Computed values

SnGeSi4 (P3m1, #156) was studied in r2SCAN meta-GGA, where its lattice parameter a equals 4.003 Å and its length of lattice vector c equals 19.69 Å.
Within HSE06 hybrid DFT, La3NTe3 (C2/m, #12) is found to have a lattice parameter a of 8.809 Å, a b-axis lattice constant of 13.11 Å, a length of lattice vector c of 7.897 Å and a β (conventional cell) of 102.9 degrees.
Within r2SCAN meta-GGA, CaScCuS2Te (Cmcm, #63) is found to have a lattice parameter a of 3.837 Å, a b-axis lattice constant of 13.49 Å and a length of lattice vector c of 10.50 Å.
Within r2SCAN meta-GGA, Ga substituting for Ge (next to 6 Hf and 3 Pd) in HfPdGe (P31m) (1 in 9) is found to have a lattice parameter a of 6.763 Å, a length of lattice vector c of 3.830 Å, an average bond length at the dopant site (9 nearest neighbors) of 2.706 Å and a ΔV_atom/V_atom of 0.057 %.
ZrTiN2 (I41/amd, #141) was studied in r2SCAN meta-GGA, where its lattice parameter a equals 4.443 Å, its length of lattice vector c equals 8.815 Å, its ρ equals 6.379 g/cm³, its average distance from each atom to its closest neighbor equals 2.171 Å and its minimum distance between any two atoms equals 2.154 Å.
Within DFT (PBEsol), Ga substituting for Co (next to 6 Al and 6 Co) in TiCo2Al2 (R3m) (1 in 14) is found to have a lattice parameter a of 2.741 Å, a length of lattice vector c of 30.38 Å, an average bond length at the dopant site (12 nearest neighbors) of 2.659 Å and a ΔV_atom/V_atom of 1.276 %.
Within r2SCAN meta-GGA, a substitutional Rb impurity at the Sr site (Rb_Sr) in SrCu2O3 (Cmmm, #65) (1 in 6) is found to have a lattice parameter a of 3.907 Å, a b-axis lattice constant of 11.46 Å, a length of lattice vector c of 3.625 Å, an average bond length at the dopant site (8 nearest neighbors) of 2.838 Å and a ΔV_atom/V_atom of 2.496 %.
La2FeNiGe4 (Amm2, #38) was studied in r2SCAN meta-GGA, where its lattice parameter a equals 4.261 Å, its b-axis lattice constant equals 4.419 Å and its length of lattice vector c equals 16.90 Å.